Simulation summary

compound; space group; case; method; remark; ΔE_f [eV]
Ba₂SrPbSe₄; P2/m; Pb_Se× (next to 3 Ba, 2 Pb and 1 Sr), 32-atom supercell, elemental reference states; r²SCAN; -; 4.23
TaWCN; P-6m2; neutral W vacancy (next to 6 C), 32-atom cell, from the pure elements; r²SCAN; -; 6.39
Cu₈Sn; I4/mmm; Sn_Cu× (next to 10 Cu and 2 Sn), 27-atom cell, Cu-rich growth conditions; BEEF-vdW; doubtful: it includes the strain energy of another functional's geometry; 1.32
Ca2Mg3La; P4/mmm; neutral Mg-on-La antisite, 72-atom cell, from the pure elements; r²SCAN; -; 0.38
Ca₂Pt₄CuGe₃; P4̄m2; v_Ge× (5-fold site), 30-atom supercell, elemental reference states; AM05; doubtful: it includes the strain energy of another functional's geometry; 2.13
LiScTi₂O₆; R3; v_Li×, 40-atom supercell, elemental reference states; PBEsol; -; 5.34
La₂CoPdC; P4/mmm; Pd_Co×, 30-atom supercell, elemental reference states; SOGGA; doubtful: it includes the strain energy of another functional's geometry; -0.25
YHf₂Rh₃; P4/mmm; v_Y×, 24-atom supercell, elemental reference states; HSE06; doubtful: it includes the strain energy of another functional's geometry; 2.55
RuTlOCl4; -; neutral Ru vacancy in a sheet, 28-atom cell, from the pure elements; r²SCAN+SOC; -; 5.49
ordered PbS₀.₇₅Se₀.₂₅; Cmmm; Se_S× (site 2 of 2), 32-atom supercell, elemental reference states; rVV10; doubtful: it includes the strain energy of another functional's geometry; 0.29
Rb2KPdF6; I4/m; neutral F interstitial, 30-atom cell, from the pure elements; r²SCAN-L; doubtful: it includes the strain energy of another functional's geometry; -1.14
PtPb₃Bi; P4₂/mnm; v_Pb× (4-fold site), 40-atom supercell, elemental reference states; r²SCAN; doubtful; 1.12
Rh₅NiIn₆; P2/m; v_In× (next to 6 In, 1 Ni and 7 Rh), 24-atom supercell, elemental reference states; PBEsol; -; 2.13
ordered W₁.₅Mo₀.₅C; P2/m; v_C× (site 2 of 4), 36-atom supercell, elemental reference states; HSE06; doubtful: it includes the strain energy of another functional's geometry; 0.79
Ag3Mn3VSe8; R-3m; neutral V interstitial, 30-atom cell, from the pure elements; PBEsol; -; 0.41
Ru₅Pt; P6̄2m; v_Ru× (next to 2 Pt and 10 Ru), 36-atom cell, Ru-rich growth conditions; PBEsol; -; 2.37